[SevenNet-l3i5 (machine-learned potential)] MgSiO₃ (space group C2/m): formation energy = -2.6 eV per atom [observed: MgSiO3 (enstatite, Pbca): formation enthalpy -1545 kJ/mol, or -3.2019 eV/atom (298 K)]
[SevenNet-l3i5 (machine-learned potential)] Mg₂TeSe (space group P4/nmm), superlattice with 2/2 periodicity: formation energy = -1.0 eV per atom
[DFT-PBE] HCdOCl (space group P63mc): formation energy = -1.1 eV per atom [observed: formation enthalpy -119 kcal/mol (298 K)]
[revPBE] Cd₃Zn₃S₂Se₂Te₂ (space group Pm), superlattice with 1/1 periodicity (remark: doubtful: it includes the strain energy of another functional's geometry): formation energy = -0.6 eV per atom
[DFT-PBEsol] PdPtGe2 (space group Pmc21): formation energy = -0.5 eV per atom
[PET-OMAD-S (machine-learned potential)] WMoTi₂CN (space group Imm2), superlattice with 1/1 periodicity: formation energy = -0.7 eV per atom
[DFT-PBE] BiYO₂Cl₂ (space group P2₁/m), superlattice with 2/2 periodicity (remark: doubtful: it includes the strain energy of another functional's geometry): formation energy = -2.1 eV per atom
[DFT-PBE] SnCu₂Mg (space group P6₃/mmc): formation energy = -0.1 eV per atom
[SevenNet-0 (machine-learned potential)] Pd2Ni2SeSTe2 (space group P3m1), 1 + 1 superlattice (remark: doubtful: it relaxed to a cell whose proportions differ from the given one's by over 8%): formation energy = -0.2 eV per atom
[DFT-r2SCAN] NiFeMn (space group I4mm) (remark: doubtful: it includes the strain energy of another functional's geometry): formation energy = 0.2 eV per atom
[DFT-PBEsol] SnCs₂GeI₄Br₂ (space group Pmmm), superlattice with 2/2 periodicity: formation energy = -1.1 eV per atom
[rev-vdW-DF2] PtSnSe₂S₂ (space group Cm), superlattice with 3/3 periodicity: formation energy = -0.4 eV per atom
[r2SCAN+rVV10] SnGe₃S₂TeSe (space group Pm), superlattice with 2/2 periodicity (remark: doubtful: it includes the strain energy of another functional's geometry): formation energy = -0.3 eV per atom
[PET-OMat-S (machine-learned potential)] SnPdAgCu (space group Pm), superlattice with 1/1 periodicity: formation energy = -0.2 eV per atom
[PET-OMat-S (machine-learned potential)] In₂EuSi₂ (space group P4mm): formation energy = 0.0 eV per atom
[MACE-MPA-0+D3(BJ) (machine-learned potential)] KLaHf2O6 (space group P4/mmm): formation energy = -3.5 eV per atom